First-principles data

[HISS] interstitial H near SiO2 on Si-strained Si0.75Ge0.25(110), 0.1 Å into the Si0.75Ge0.25 from interface 2, bonded to 1 O at charge +1, bonded to 1 Si at charge -1 (remark: one site in one model; a metastable level in HSE06; the same calculation in HSE06 missed its lab check): energy of the 0/-1 transition level relative to the valence-band edge of Si0.75Ge0.25 = 0.47 eV
[r2SCAN+rVV10] non-crystalline Al2O3 with 7.2 surface OH groups per square nanometer, reaction SiMe3(NMe2) → SiMe3* + NMe2* (SiMe3(NMe2) = (dimethylamino)trimethylsilane), in-plane cell area 1.11 nm² (remark: not checked against measurements; one patch of a glass that a learned potential made; the slab has a lower form): reaction energy from the separated reactants to the adsorbed products = 0.02 eV
[LAK ΔSCF on r2SCAN geometries] amorphous In-Ga-Zn-O (In:Ga:Zn = 5:1:3), hydroxyl's O at interstitial H (charge +1) (remark: a learned potential made the glass; some sites aren't minima in HSE06; some sites include a lasting rearrangement of the glass): site-to-site variation (1σ) in the O 1s core-level shift across 16 sites = 0.42 eV
[HSE06-D3(BJ)//r2SCAN+rVV10 with a ωB97M-V cluster correction] Si(110) surface with all other surface sites capped by H, reaction PCl3(g) → PCl2* + Cl* (dissociative adsorption) at two bonded surface atoms (bare Si and bare Si), in-plane supercell area 1.25 nm² (remark: not checked against measurements): E_ads before reaction (negative = bound) = -0.63 eV, energy change on going from the separated reactants to the product = -3.21 eV
[optB88-vdW//r2SCAN+rVV10] model native oxide of Cu: Cu2O(100), bridging OH coverage 5.6 per nm², reaction [C4H9O3P]H* + HfCl4 → [C4H9O3P]HfCl3* + HCl at a full inhibitor layer of butylphosphonic acid (bound by BuPO3H2 + OH* → PC4H10O3* + H2O; 5.6 per nm²), less one molecule per cell,, in-plane cell area 1.43 nm² (remark: not checked against measurements; a chelated product may be lower; the reference layer relaxed to a lower form): ΔE_r for non-interacting reactants going to non-interacting products = 0.79 eV
[r2SCAN+rVV10] Al(OiPr)3 adsorbed on α-cristobalite SiO2(101) with 4.9 single silanols per nm², non-dissociative adsorption, θ = 0.61 nm⁻² (remark: this method missed its lab check; counts from the monomer, though the vapour can be largely dimers): ΔE_ads (negative means binding) = -2.15 eV
[PBE0-D3(BJ)/SMD//B3LYP-D4 with 12 explicit outer waters] reaction [Zr(HPO4)(OH)2(H2O)3](aq) ⇌ [Zr(HPO4)(OH)3(H2O)2]⁻(aq) + H⁺(aq), ligand, in any protonation state: phosphate (remark: the same calculation in ωB97M-V/SMD missed its lab check; the method's mean absolute error on like measurements is 2.2 log units): pKa (25 °C) = 2.7
[HSE06 + transition-state theory with a kT/h prefactor] dangling bond of a carbon antisite (top-layer silicon site, bonded to three carbon atoms) near the polar-face 4H-SiC–SiO2 interface of model 4, 0.9 Å into the 4H-SiC from interface 1, the Si face, (0001), of 4H-SiC against SiO2, total charge 0, reaction: C• + H2O → C-OH + H (remark: one path at one site in one model; not checked against measurements): log10 of the zero-point-energy-corrected forward reaction frequency in Hz (s⁻¹) at 125 °C = -14.2, log10 of the zero-point-energy-corrected forward reaction frequency in Hz (s⁻¹) at 400 °C = -2.9, common logarithm of the zero-point-corrected back-reaction rate in s⁻¹ at 125 °C = 1.8, common logarithm of the zero-point-corrected back-reaction rate in s⁻¹ at 400 °C = 6.6
[harmonic transition-state theory on r2SCAN+rVV10//rev-vdW-DF2] the reaction MoO2Cl2* → MoO2Cl* + Cl* on Mo(110) precovered with 7.1 NH per nm², 1.12 nm² cell (remark: the same calculation in rev-vdW-DF2 missed its lab check on clean surfaces' barriers; the layer has a lower arrangement that the search missed; the layer rearranges into a higher form than its reference, and a lower one may exist; the search may have missed a lower arrangement of the layer; may be too fast, as any rise to the separated fragments isn't counted): log10 of the reactive sticking coefficient at 300 °C, neglecting site blocking by the layer = 0.0
[HSE06 on r2SCAN geometries] amorphous ternary oxide containing indium and gallium in a mole ratio of 1 to 2, Ga atom (bonded to 6 O; 3.72 Å from the defect) at an O vacancy (charge 0; the missing O was bonded to 2 In and 1 Ga; nearest metals Ga at 1.6 Å, In at 1.9 Å, In at 2.4 Å, Ga at 3.0 Å and Ga at 3.4 Å) (remark: such values missed their lab check; a learned potential made the glass): C_Q(⁷¹Ga) = -23.3 MHz
[DFT (PBEsol)] Mg3TiNi2 (Fd-3m), r2SCAN structure: ⟨v_F⟩ = 2.99 ×10⁵ m/s
[RPBE on r2SCAN geometries] ruthenium (P6_3/mmc, #194), zinc on a ruthenium site at a coherent twin boundary (CTB) on (10-11) (remark: not checked against measurements): segregation energy at the smaller site in the fault plane (negative = bound) = -0.347 eV